First-principles data

HSE06 predicts that C12H16N4O6S (P21) has a calculated band-gap energy of 4.3 eV.